Calculated properties

Q: What does r2SCAN meta-GGA give for ZrO(ClO$_2$)$_2$ (C2, no. 5)?
A: The magnetic moment per atom is 0.00 μB/atom.

Task: estimate the r2SCAN meta-GGA result for Na$_4$Ga$_3$Ge$_3$O$_{12}$Cl sodalite.
Answer: magnetic moment per atom 0.00 μB/atom

Q: What does r2SCAN meta-GGA give for CsPaF$_6$ (R$\bar{3}$, no. 148)?
A: The magnetic moment per atom is 0.00 μB/atom.

Q: What does r2SCAN+rVV10 give for Hf2N2Se (P63/mmc)?
A: The magnetic moment per atom is 0.00 μB/atom.

Task: estimate the r2SCAN meta-GGA result for GeSi (P$\bar{6}$m2, no. 187).
Answer: magnetic moment per atom 0.00 μB/atom

Q: What does r2SCAN meta-GGA give for LiMgB (Pnma, no. 62)?
A: The magnetic moment per atom is 0.00 μB/atom.

Task: estimate the r2SCAN+rVV10 result for CsPb$_3$LaTe$_5$ (R3m, no. 160).
Answer: magnetic moment per atom 0.00 μB/atom

Task: estimate the r2SCAN meta-GGA result for Ca2LaNbN4 (Cm).
Answer: magnetic moment per atom 0.00 μB/atom

Q: What does r2SCAN meta-GGA give for CaBeB$_2$O$_5$ (P2$_1$/c, no. 14)?
A: The magnetic moment per atom is 0.00 μB/atom.

Q: What does r2SCAN+rVV10 give for Tl2GeI4 (P-62m)?
A: The magnetic moment per atom is 0.00 μB/atom.

Task: estimate the r2SCAN meta-GGA result for BaNb$_2$V$_2$O$_{10}$ (R$\bar{3}$m, no. 166) (remark: the magnetic order is undecided).
Answer: magnetic moment per atom 0.13 μB/atom

Task: estimate the r2SCAN meta-GGA result for AcTeSe (P2$_1$/c, no. 14).
Answer: magnetic moment per atom 0.00 μB/atom